Simulation summary

Crystal  Symmetry  Case  Functional  Largest linear strain of the host on filling with lithium [%]  Average Li intercalation voltage [V]  Li insertion capacity [mAh/g]
GdVWO6 (gadolinium vanadium tungsten oxide)  P21, #4  element: Li  r2SCAN  2.7  1.87  54